Calculated properties

orthorhombic ZrSiSb in Pnma, no. 62 was studied in DFT (r2SCAN), where its heat of formation equals -0.6 eV atom⁻¹.

Rh3Pt7H2 in R-3m was studied in DFT (r2SCAN), where its heat of formation equals 0.0 eV atom⁻¹.

Within r2SCAN+rVV10, CdIn4Br6 in R32 is found to have a heat of formation of -0.7 eV atom⁻¹.

trigonal LaZn2P2 in P-3m1, no. 164 was studied in r2SCAN+rVV10, where its heat of formation equals -0.9 eV atom⁻¹.

RbAg7S4 in P4/n was studied in DFT (r2SCAN), where its heat of formation equals -0.3 eV atom⁻¹.

Within r2SCAN+rVV10, TeO3 in R-3c is found to have a heat of formation of -1.0 eV atom⁻¹. When it is measured, the formation enthalpy is -352 kJ/mol.

Within r2SCAN+rVV10, hexagonal Na2InSn in P-6m2, no. 187 is found to have a heat of formation of -0.2 eV atom⁻¹.

Within optB86b-vdW, YInTe3 in R3m is found to have a heat of formation of -0.8 eV atom⁻¹.

tetragonal NdZnAsO in P4/nmm, no. 129 was studied in DFT (r2SCAN), where its heat of formation equals -2.0 eV atom⁻¹.

trigonal Cs2LiRhCl6 in P-3m1, no. 164 was studied in r2SCAN+rVV10, where its heat of formation equals -1.8 eV atom⁻¹.

Within DFT (r2SCAN), triclinic Ca3La2YO3(BO3)3 in P1, no. 1 is found to have a heat of formation of -3.3 eV atom⁻¹.

Within DFT (r2SCAN), RbNbWO6 in P212121 (no spin) is found to have a heat of formation of -2.6 eV atom⁻¹.

tetragonal CsHI2 in I4/mcm, no. 140 was studied in rev-vdW-DF2, where its heat of formation equals -0.8 eV atom⁻¹.

Within DFT (r2SCAN), ThSeS in P21/m is found to have a heat of formation of -2.0 eV atom⁻¹.

Within r2SCAN+rVV10, orthorhombic MoO3 in Cmcm, no. 63 is found to have a heat of formation of -2.1 eV atom⁻¹. Experimentally, MoO3 (orthorhombic, Pnma) has a formation enthalpy of -745 kJ/mol (298 K).

monoclinic NaHg2InO4 in C2/m, no. 12 was studied in DFT (r2SCAN), where its heat of formation equals -1.1 eV atom⁻¹.